We ran HSE06@PBE on ordered GeSe<sub>0.5</sub>Te<sub>0.5</sub> (Pmn2<sub>1</sub>) (+3.38% shear strain between [001] and [010]) and found that its calculated band gap is 0.75 eV.